{"compound": "cubic RuAl", "space_group": "Pm-3m, #221", "system": "free-standing [110] nanowire (d = 0.8 nm), 16-atom Al8Ru8 repeat unit", "method": "DFT (r2SCAN)", "remark": "magnetic here, unlike the bulk, perhaps spuriously", "average relaxation-induced bond strain with respect to the ideal as-cut geometry [%]": -2.3, "largest center-to-center distance between atoms across the nanowire [Å]": 6.7}
{"compound": "tetragonal CuAl2", "space_group": "I4/mcm, #140", "system": "free-standing [001] nanowire (d = 1.72 nm), 78-atom Al52Cu26 repeat unit", "method": "DFT (r2SCAN)", "average relaxation-induced bond strain with respect to the ideal as-cut geometry [%]": -0.8, "largest center-to-center distance between atoms across the nanowire [Å]": 15.9}
{"compound": "cubic Ir", "space_group": "Fm-3m, #225", "system": "free-standing [111] nanowire (d = 0.44 nm), 7 atoms/cell", "method": "DFT (r2SCAN)", "remark": "magnetic here, unlike the bulk, perhaps spuriously", "average relaxation-induced bond strain with respect to the ideal as-cut geometry [%]": -4.4, "largest center-to-center distance between atoms across the nanowire [Å]": 3.0}
{"compound": "cubic W", "space_group": "Im-3m, #229", "system": "free-standing [111] nanowire (d = 0.94 nm), 12 atoms/cell", "method": "DFT (r2SCAN)", "average relaxation-induced bond strain with respect to the ideal as-cut geometry [%]": -2.5, "largest center-to-center distance between atoms across the nanowire [Å]": 7.4}
{"compound": "cubic NiSi2", "space_group": "Fm-3m, #225", "system": "free-standing [110] nanowire (d = 0.63 nm), 9-atom Ni3Si6 repeat unit", "method": "DFT (r2SCAN)", "average relaxation-induced bond strain with respect to the ideal as-cut geometry [%]": -2.6, "largest center-to-center distance between atoms across the nanowire [Å]": 4.5}
{"compound": "hexagonal Pd2Si", "space_group": "P-62m, #189", "system": "free-standing [2-1-10] nanowire (d = 0.58 nm), 12-atom Pd8Si4 repeat unit", "method": "DFT (r2SCAN)", "remark": "partly reconstructed from the ideal cut", "average relaxation-induced bond strain with respect to the ideal as-cut geometry [%]": -2.5, "largest center-to-center distance between atoms across the nanowire [Å]": 5.0}
{"compound": "cubic Rh", "space_group": "Fm-3m, #225", "system": "free-standing [100] nanowire (d = 0.98 nm), 21 atoms/cell", "method": "DFT (r2SCAN)", "remark": "magnetic here, unlike the bulk, perhaps spuriously", "average relaxation-induced bond strain with respect to the ideal as-cut geometry [%]": -1.7, "largest center-to-center distance between atoms across the nanowire [Å]": 8.2}